DFT results

Crystal	Symmetry	System	Theory	Remark	Lowest principal value of the force dipole tensor at defect charge q = +1, Fermi level at the top of the valence band (positive when it dilates the crystal) [eV]	Middle eigenvalue of the elastic dipole tensor, charge state +1, EF at the valence band maximum (positive for lattice expansion) [eV]	Maximum eigenvalue of the elastic dipole tensor Pij for q = +1 and EF = E_VBM (positive = expansive) [eV]
wurtzite GaN	P63mc, #186	nearest-neighbor Fe_Ga–B_Ga pair, lowest-energy configuration for each charge state	HSE06	not checked against measurements	-14.0	-10.4	-0.3